Calculated properties

We ran DD-r2SCAN on N on O's site in MgO (space group Fm-3m) (net spin 1 μB at charge +4 and 0 μB at charge +3) (remark: it has rearranged away from the named sites; an unsure charge correction; such barriers missed their lab check, and real ones can be far lower) and found that its height of the crossing point above the initial-state minimum in the configuration coordinate diagram, hole capture at q = +3 is 0.03 eV and its Marcus barrier for hole capture in charge state +3 is 0.03 eV. We ran r2SCAN+rVV10 on the band of the symmetric Cu-O stretch of O bonded to two Cu and Mo (one mode per cell) at the reacting site after the step MoO2Cl2 → MoO2Cl* + Cl* on bare Cu(110) (1.1 nm² cell) (remark: not checked against measurements; the product may have lower forms) and found that its infrared intensity per cell for polarization perpendicular to the surface is 2.3 km/mol.